Calculated properties

compound; space group; system; method; remark; result
α-cristobalite SiO2(101) with 4.9 Q3 silanols (single Si-OH) per nm²; -; "reaction O-GaMe2* + O3 → O-GaMe(CH2-OOOH)* (oxidant's insertion; following O-H* + GaMe3 → O-GaMe2* + CH4; the grafted Ga is bonded to one O and one OH of the surface), periodic surface cell, 1.63 nm²"; transition-state theory on ωB97M-V//r2SCAN+rVV10; "not checked against measurements; an electron probably moves on adsorption; one determinant describes ozone poorly; the surface has already gained unpaired spins"; "log10 of the rate constant in s⁻¹ from the adsorbed state at 100 °C 2.1; log10 of the rate constant in s⁻¹ from the adsorbed state at 200 °C 4.1; log10 of the rate constant in s⁻¹ from the adsorbed state at 300 °C 5.5; log10 of the rate constant in s⁻¹ from the adsorbed state at 400 °C 6.5"
Ru(0001) with an adatom; -; reaction Ru(acac)3* → Ru(acac)3(g) at the added Ru atom (originally bonded to 3 Ru), 1.57 nm^2 surface supercell; rev-vdW-DF2//r2SCAN+rVV10; "not checked against measurements; crowded by its periodic images; its electronic state is in doubt"; etch product desorption energy 3.62 eV
aqueous-phase conversion of [GeF2(OH)3]⁻ to [GeF2(OH)4]²⁻ that consumes H2O and liberates H⁺; -; -; PBE0-D3(BJ)/SMD//B3LYP-D4 with no outer waters and a literature proton hydration energy; "the same calculation in ωB97M-V/SMD missed its lab check; the method's mean absolute error on like measurements is 4.1 log units"; pKa value at 25 °C 20.4
Si-Si bond-breaking attack of OH⁻(aq) on the Si(OH)3-SiH3 cluster model of silicon; -; 2 additional explicit H₂O, etchant at 1 mol L⁻¹, associative reaction path; B3LYP-D4/C-PCM; this method missed its lab check; Gibbs energy change at 25 °C on going from the structure at the foot of the ωB97M-V barrier to the one at its top 60.0 kJ mol⁻¹
gas-phase ion-pair formation e⁻ + GeHMe2 → GeHMe⁺ + CH3⁻ + e⁻; -; -; CCSD(T)//ωB97X-D3(BJ); not checked against measurements; thermodynamic energy threshold E_thr at 0 K 10.52 eV
amorphous In-Ga-Zn oxide (In:Ga:Zn = 2:1:1); -; "O atom (bonded to 2 In, 1 Ga and 1 Zn; 2.90 Å from the defect) at an O vacancy (charge 0; the missing O was bonded to 2 In and 1 Ga; nearest metals Ga at 1.6 Å, In at 1.9 Å, In at 2.6 Å, Zn at 2.7 Å and Zn at 2.9 Å)"; LAK on r2SCAN geometries; "such values missed their lab check; a learned potential made the glass"; ¹⁷O C_Q 3.56 MHz
adsorbed FNO on hydroxylated alpha-Al2O3(0001), 15.3 bridging OH/nm²; -; non-dissociative adsorption, θ = 0.73 nm⁻²; r2SCAN+rVV10; -; "surface distortion energy 0.15 eV; molecular deformation energy on adsorption 0.20 eV; interaction energy between the deformed adsorbate and the deformed surface -1.00 eV; nonlocal dispersion contribution to the adsorption energy -0.17 eV; ΔZPVE upon adsorption 0.04 eV; top harmonic vibrational wavenumber of the adsorbate 1992 cm⁻¹"
4H-SiC; P63mc; interstitial Au; r2SCAN with HSE06 band edges; "a lower state may be missing; a charge may not be stable; the guest may have taken a host atom's site"; highest thermodynamically stable charge state 3 e